Calculated properties

| Formula | System | Theory | Remark | Result |
|---|---|---|---|---|
| Si(111) covered by 1 ML H (one per top Si atom) | etch step (*Si)SiBr3 + HF(g) + H2O(g) → *SiH + H2O(g) + SiBr3F(g) (HF breaking the last Si-Si back bond, with H2O as the proton's relay), lateral cell area of 1.15 nm² | ωB97M-V//r²SCAN+rVV10 | r2SCAN+rVV10 missed its lab check on barriers; a higher saddle may lie on the way; the saddle covers only a later part of the step; the saddle covers only part of the step | reverse activation barrier relative to the adsorbed products 2.81 eV |
| O vacancy near the interface of m-HfO2(001) on a-SiO2 | 2.5 Å into the monoclinic HfO2 from interface 1, total charge 0, reaction: among the atoms of the O vacancy + H2, a step that breaks Hf-H and forms Hf-H and Hf-H | HISS | one path at one site in one model; a more direct path may be much lower; a doubtful saddle; no saddle lies above both ends; the path dips below its end; the products have a lower arrangement; not checked against measurements | activation energy of the reverse reaction 1.00 eV |
| SiO2 on Si0.75Ge0.25(001) strained to Si | Si dangling bond (backed by two Si and one Ge, a centre of the Pb family) near the interface, 0.9 Å into the Si0.75Ge0.25 from interface 1, total charge 0, reaction: Si• + NH3 → Si-NH2 + H | HSE06 hybrid DFT | one path at one site in one model; the bonds that change differ from those named; the released atom ends up bonded, not free; may include a change elsewhere in the stack; the products have a lower arrangement; not checked against measurements | activation energy of the reverse reaction 0.59 eV |
| amorphous SiO2 with 4.1 F per nm² | etch step (*O)SiF3 + HF(g) + NH3(g) → *OH + NH3(g) + SiF4(g) (HF breaking the last Si-O back bond, with NH3 as the proton's relay; once the site has reacted with 1 HF), at the Si that starts bonded to F at 1.56, F at 1.57, F at 1.57 and O at 1.61 Å, whose 1.61 Å bond breaks, 1.45 nm² cell | HSE06-D3(BJ)//r²SCAN+rVV10 with a CCSD(T) cluster correction | r2SCAN+rVV10 missed its lab check on barriers; a barrierless path may exist; a higher saddle may lie on the way; one patch of a glass that a learned potential made; one site of one small amorphous model; the saddle covers only a later part of the step; the saddle covers only part of the step; the surface is metastable, as it has a lower form | E_a,rev (from adsorbed products) 0.23 eV |
| adsorbate-free Mo(110) | reaction SiCl4 → SiCl3* + Cl* (dissociative adsorption), 1.12 nm² slab cell | r²SCAN+rVV10 | this method missed its lab check on barriers; other bonds change too | reverse reaction barrier 5.34 eV |
| H-covered Ge(110) | reaction SnH4(g) + H* → SnH3* + H2(g) (exchange with a surface group; the two bonds swap partners) at a surface Ge atom, 1.36 nm² slab cell | r²SCAN+rVV10 | not checked against measurements; other bonds change too; the product isn't quite the equation's | E_a,rev (from adsorbed products) 1.28 eV |
| bare bixbyite In2O3(111) | ligand transfer O* + SF4 → O-SF3* + F*, which hands F to a top In atom (originally bonded to 5 O), 1.78 nm² cell | ωB97M-V//r²SCAN+rVV10 | not checked against measurements; a lower path may exist; other bonds change too; the ligand ends on another atom | E_a,rev 1.98 eV |
| an O vacancy near the interface of Si4O5N2 on Si(001) | 0.3 Å into the amorphous Si4O5N2 from interface 1, total charge 0, reaction: Si-Si + HF → Si-F + H-Si | r2SCAN meta-GGA | one path at one site in one model; not checked against measurements | activation energy of the reverse reaction 2.69 eV |
| LaF3(0001) surface | ligand transfer F* + Si(CH3)4 → CH3* + SiF(CH3)3, which hands CH3 to a top La atom (originally bonded to 9 F), lateral cell area of 1.33 nm² | ωB97M-V//r²SCAN+rVV10 | r2SCAN+rVV10 missed its lab check on barriers; other bonds change too | reverse activation barrier relative to the adsorbed products 0.28 eV |
| Si dangling-bond defect backed by Ge, O and Si, one each, near the interface of HfO2/SiO2 on Si0.75Ge0.25(001) strained to Si | 0.6 Å into the Si0.75Ge0.25 from interface 1, the upper (001) face of Si0.75Ge0.25 against SiO2, total charge 0, reaction: Si-H → bare Si + H on a nearby anion | HISS | one path at one site in one model; the products have a lower arrangement; the same calculation in HSE06 missed its lab check | activation energy of the reverse reaction 0.10 eV; energy change of the reaction (products minus reactants) 3.45 eV |
| NH2/NH-terminated β-Si3N4(0001) (6.0 and 6.0 nm⁻², respectively) | etch step (*N)2SiF2 + H(g) → (*N)SiF2• + *NH (H• breaking the Si-N back bond, from the N side; once the site has reacted with 1 HF; the site also has a dative bond to *NH2), lateral cell area of 1.50 nm² | rev-vdW-DF2//r²SCAN+rVV10 | r2SCAN+rVV10 missed its lab check on barriers; its electronic state is in doubt; semilocal DFT tends to lower or remove radicals' barriers | E_a,rev 0.53 eV |
| near-interface oxygen vacancy in a-HfO2/a-In2O3 | 0.3 Å into the amorphous In2O3 from interface 2, total charge 0, reaction: the O vacancy + H2 → 2 H on its cations | HSE06 hybrid DFT | one path at one site in one model; not checked against measurements | activation energy of the reverse reaction 0.89 eV |
| Nb(110) with 7.3 F per nm² on its terrace | etch step *NbO + *F → NbOF(g) (the Nb is an adatom, and takes F from the terrace), 1.23 nm² cell | rev-vdW-DF2//r²SCAN+rVV10 | not checked against measurements | reverse activation barrier relative to the adsorbed products 0.36 eV |
| O vacancy in the interfacial region of orthorhombic Hf0.5Zr0.5O2(100) on amorphous Al2O3 | 0.7 Å into the amorphous Al2O3 from interface 1, total charge +2, reaction: H in the O vacancy + H on a nearby anion → the vacancy + H2 | HISS | one path at one site in one model; not checked against measurements | activation energy of the reverse reaction 0.26 eV |
| stepped (0001) surface of 4H-SiC (bilayer step height), all other surface sites capped by H | reaction CH3* + H* → CH4(g) (recombinative desorption) at two neighbouring atoms of a step's edge (C-CH3 and C-H), 2.62 nm² slab cell | r²SCAN+rVV10 | this method missed its lab check on barriers; a higher saddle may lie on the way; a spin crossing wasn't calculated; its electronic state is in doubt; the saddle covers only part of the step | E_a,rev (from adsorbed products) 0.68 eV |
| Si dangling bond back-bonded to three Si atoms near the interface of a Si(001)/SiO2/HfO2 stack | 0.6 Å into the Si from interface 4, the lower (001) face of Si against SiO2, total charge 0, reaction: Si-H → bare Si + H on a nearby anion | RPBE | one path at one site in one model; the products have a lower arrangement; the same calculation in HSE06 missed its lab check | activation energy of the reverse reaction 0.17 eV; energy change of the reaction (products minus reactants) 1.89 eV |
| silicon dangling bond with three oxygen back bonds near the interface between SiO2 and Si(001) (model 3) | 3.6 Å into the amorphous SiO2 from interface 2, total charge 0, reaction: Si• + NH3 → Si-NH2 + H | r2SCAN meta-GGA | one path at one site in one model; the bonds that change differ from those named; the products have a lower arrangement; not checked against measurements | activation energy of the reverse reaction 0.27 eV |
| hydroxylated anatase TiO2(001), with 4.7 terminal OH per nm² | etch step *Ti + *OH + HF(g) + NH3(g) → *Ti-F + H2O(g) + NH3(g) (HF turning OH into H2O, with NH3 as the proton's relay), lateral cell area of 1.28 nm² | HSE06-D3(BJ)//r²SCAN+rVV10 | not checked against measurements; a barrierless path may exist; a higher saddle may lie on the way; the product is barely a minimum; the saddle covers only a later part of the step; the saddle covers only part of the step | reverse activation barrier relative to the adsorbed products 0.04 eV |
| otherwise H-covered Si(110) | reaction Ge2H6(g) → GeH3* + GeH3* (dissociative adsorption) at two bonded surface atoms (bare Ge and bare Ge), 1.25 nm² cell | r²SCAN+rVV10 | this method missed its lab check on barriers; other bonds change too; the product isn't quite the equation's | reverse reaction barrier 0.82 eV |
| silicon dangling bond back-bonded to three nitrogen atoms near the interface of Si3N4 on polar GaN faces | 5.1 Å into the amorphous Si3N4 from interface 2, the N face, (000-1), of GaN against Si3N4, total charge 0, reaction: Si• + HF → Si-F + H | RPBE | one path at one site in one model; a higher saddle may be missing; more than one step, with one saddle converged; not checked against measurements | activation energy of the reverse reaction 0.34 eV |
| regular In-O bond near the a-Al2O3/a-InGaZnO4 interface | 3.3 Å into the amorphous InGaZnO4 from interface 2, total charge 0, reaction: In-O + H2O → In-OH + H-O | r²SCAN+rVV10 | one path at one site in one model; may include a change elsewhere in the stack; the products have a lower arrangement; not checked against measurements | activation energy of the reverse reaction 0.03 eV; energy change of the reaction (products minus reactants) 0.54 eV |
| amorphous InGaZnO4 with 6.9 OH/nm² | reaction O-H* + O-SiMe2(NMe2)* → (O)2SiMe2* + HNMe2 (later ligand exchange; following O-H* + SiMe2(NMe2)2 → O-SiMe2(NMe2)* + HNMe2; the grafted Si is bonded to one O of the surface), 1.16 nm² slab cell | r²SCAN+rVV10 | this method missed its lab check on barriers; a higher saddle may lie on the way; may be largely strain; one patch of a glass that a learned potential made; other bonds change too; the saddle covers only part of the step | E_a,rev (from adsorbed products) 0.34 eV; maximum uphill energy along the full pathway through desorption, from any state to any later one 1.19 eV |
| normal O site near the interface of an amorphous HfO2 film on amorphous InGa3Zn2O8 | 6.3 Å into the amorphous InGa3Zn2O8 from interface 2, total charge +1, reaction: O-H → H on another O, sought towards the channel's middle | HSE06 hybrid DFT | one path at one site in one model; the products have a lower arrangement; not checked against measurements | activation energy of the reverse reaction 0.80 eV |
| O vacancy close to the GaN(0001)/Al2O3 interface | 1.1 Å into the amorphous Al2O3 from interface 2, the N face, (000-1), of GaN against Al2O3, total charge 0, reaction: among the atoms of the O vacancy + H2, a step that breaks O-Al, Al-O, Al-Al, Al-H and O-H and forms Al-O, Al-H, Al-H, Al-O, Al-H, Al-O and Al-H | HISS | one path at one site in one model; a more direct path may be much lower; not checked against measurements | activation energy of the reverse reaction 2.54 eV |
| hydroxylated α-Al2O3(0001) surface (15.3 bridging OH nm⁻²) | reaction O-H* + ZrCl4 → O-ZrCl3* + HCl (first ligand exchange), 1.37 nm² slab cell | ωB97M-V//r²SCAN+rVV10 | r2SCAN+rVV10 missed its lab check on barriers; other bonds change too | E_a,rev (from adsorbed products) 0.81 eV |
| N3≡Ga• dangling bond near the Al2O3/Al0.25Ga0.75N(0001) interface | 0.9 Å into the Al0.25Ga0.75N from interface 1, the Ga face, (0001), of Al0.25Ga0.75N against Al2O3, total charge 0, reaction: Ga-H + HF → Ga-F + H2 | r²SCAN+rVV10 | one path at one site in one model; an end point may not be fully relaxed; the products have a lower arrangement; not checked against measurements | activation energy of the reverse reaction 0.83 eV; energy change of the reaction (products minus reactants) -0.58 eV |
| GaN(0001), with three F for every four top Ga atoms | etch step *GaF + HF(g) → *GaF-F + H (on 1 N) (HF splitting its H-F bond), starting geometry around one N atom: N-Ga bonds of 1.95, 1.95, 1.95 and 1.97 Å, in a cell of 1.05 nm² | rev-vdW-DF2//r²SCAN+rVV10 | not checked against measurements; a higher saddle may lie on the way; a lower path may exist; the polar slab has an unscreened field; the saddle covers only a later part of the step; the saddle covers only part of the step | E_a,rev 0.62 eV |
| normal O site near the interface of an amorphous SiO2 film on amorphous InGaZnO4 | 1.5 Å into the amorphous SiO2 from interface 2, total charge +1, reaction: among the atoms of O-H, a step that breaks Ga-O, Zn-O, Zn-O and O-H and forms Ga-O and O-H | HISS | one path at one site in one model; a more direct path may be much lower; an end point may not be fully relaxed; more than one step, with one saddle converged; not checked against measurements | activation energy of the reverse reaction 1.09 eV |
| AsGaIn≡As• centre near the interface of Al2O3 on As-terminated In0.5Ga0.5As(001) | 1.4 Å into the In0.5Ga0.5As from interface 2, the lower As-terminated (001) face of In0.5Ga0.5As against Al2O3, total charge 0, reaction: As• + H2 → As-H + H | r²SCAN+rVV10 | one path at one site in one model; a route with other bond changes is lower; the released atom ends up bonded, not free; the end was held apart, and is no minimum; a doubtful saddle; no saddle lies above both ends; not checked against measurements | activation energy of the reverse reaction 0.00 eV |
| normal O site near the interface of an amorphous HfO2 film on amorphous InGaZnO4 | 5.7 Å into the amorphous HfO2 from interface 1, total charge +1, reaction: O-H → H on another O, sought towards the channel's middle | HSE06 hybrid DFT | one path at one site in one model; an end point may not be fully relaxed; the path dips below its end; not checked against measurements | activation energy of the reverse reaction 0.30 eV; energy change of the reaction (products minus reactants) 0.31 eV |
| hydroxylated hexagonal La2O3(0001), with 10.0 OH per nm² | etch step *La + *OH + HBr(g) → *La-Br + H2O(g) (HBr turning OH into H2O), lateral cell area of 1.20 nm² | HSE06-D3(BJ)//r²SCAN+rVV10 | not checked against measurements; a higher saddle may lie on the way; a lower path may exist; the saddle covers only a later part of the step; the saddle covers only part of the step; the saddle may be that of another motion; the surface has many forms, and lower ones may exist; the surface is metastable, as it has a lower form | reverse activation barrier relative to the adsorbed products 0.12 eV |
| a regular Al-O bond near the interface of Al2O3 on Ga-terminated GaAs(001) | 1.2 Å into the amorphous Al2O3 from interface 1, the upper cation-terminated (001) face of GaAs against Al2O3, total charge 0, reaction: Al-O + HF → Al-F + H-O | HSE06 hybrid DFT | one path at one site in one model; the bonds that change differ from those named; may include a change elsewhere in the stack; not checked against measurements | activation energy of the reverse reaction 1.57 eV |